We ran r²SCAN+rVV10 on SnS$_{3}$ [P2$_{1}$/m] (at 1.5 GPa) and found that its V/N is 22.8 Å³ per atom.